Calculated properties

We ran rSCAN on LaAlNb2O8 in Cm (remark: doubtful) and found that its hole effective mass m_h* harmonically averaged over directions is 2.229 m₀.
We ran RPBE on monoclinic Cd3HgS6Zn2 in Cm (+2.4% [100] uniaxial strain) and found that its hole effective mass m_h* harmonically averaged over directions is 0.396 m₀.
When 27R-CSi (-1.6% [11-20] uniaxial strain) is calculated with DFT-PBEsol, the hole effective mass m_h* harmonically averaged over directions is 0.689 m₀, the energy relative to the unstrained structure is 4.075 meV/atom and the uniaxial stress (tension positive) is -7.767 GPa. In the lab, unstrained CSi (α, P63mc) shows a hole mass of 1 m_e (weighted average).
We ran DFT-r2SCAN on cubic ordered Sc0.25Al0.75N in P-43m and found that its hole effective mass m_h* harmonically averaged over directions is 2.012 m₀.
We ran r²SCAN+rVV10 on orthorhombic Cd3SeTe2 in Imm2 (+1.5% (010) biaxial strain) and found that its hole effective mass m_h* harmonically averaged over directions is 0.216 m₀, its energy relative to the unstrained structure is 2.827 meV/atom and its mean in-plane normal stress in the tension-positive convention is 1.046 GPa.
When monoclinic ordered Ga0.75Al0.25P0.75As0.25 in Cm (+3% (010) biaxial strain) is calculated with DFT-PBE, the hole effective mass m_h* harmonically averaged over directions is 0.152 m₀, the energy relative to the unstrained structure is 19.16 meV/atom and the mean in-plane normal stress in the tension-positive convention is 4.511 GPa.
When tetragonal ordered Mg0.5Cd0.5GeP2 in I-4 is calculated with DFT-PBEsol, the hole effective mass m_h* harmonically averaged over directions is 0.247 m₀.
We ran DFT-PBEsol on monoclinic ordered La4N2S1.5Se1.5 in Pm ((001)-plane biaxial strain: -2.25%, cell clamped out of plane) and found that its hole effective mass m_h* harmonically averaged over directions is 0.961 m₀, its energy relative to the unstrained structure is 12.05 meV/atom and its mean in-plane normal stress in the tension-positive convention is -3.587 GPa.
When cubic Cl3CsTl in Fm-3m is calculated with DFT (LDA), the hole effective mass m_h* harmonically averaged over directions is 0.484 m₀.
When NaScF4 in R-3m is calculated with DFT-PBEsol (remark: doubtful), the hole effective mass m_h* harmonically averaged over directions is 2.545 m₀.
We ran DFT-PBEsol on tetragonal Al2BaO6Ti in P4/mmm and found that its hole effective mass m_h* harmonically averaged over directions is 1.787 m₀.
When tetragonal AgLi5O2S in P4/mmm (+1.5% [100] uniaxial strain) is calculated with DFT-PBEsol, the hole effective mass m_h* harmonically averaged over directions is 1.116 m₀, the energy relative to the unstrained structure is 0.608 meV/atom and the uniaxial stress (tension positive) is 1.280 GPa.